[LDA] Al4Ga in I4/m, on the lattice of Al4Si (remark: without LO-TO splitting): highest Γ-point phonon frequency = 316 cm-1
[LDA] MoS4V in #10: D(E) averaged from about 0.2 eV below to about 0.2 eV above EF = 0.591 states/eV per atom
[mBJ] LaNaS4Sr2 in #10: harmonic mean of the directional hole effective masses = 1.284 m_0
[PBEsol] AuGaTi in #216: Voigt-Reuss-Hill Poisson ratio ν_VRH = 0.335, vL (polycrystal) = 4.567 km/s, S-wave velocity of the polycrystalline material = 2.274 km/s, Debye temperature ΘD from the average sound velocity = 289.0 K
[PBEsol] AlCuNiTi in #216: minimum optical phonon frequency ω_min at the Γ point (imaginary modes negative) = 132.4 cm-1
[r2SCAN] AlAs2Ga2InN2 in #6: V/N = 17.3 Å^3/atom
[r2SCAN] GaIn2N4Sc in #12: unit-cell parameter a = 10.57 Å, b lattice parameter = 3.197 Å, lattice parameter c = 5.544 Å, density = 7.197 g/cm³, average nearest-neighbor distance = 2.214 Å, β angle of the conventional unit cell = 99.72 °
[SG4] BiKSr in #129: largest normal-mode wavenumber at the simulation cell's Brillouin-zone center = 145.9 cm-1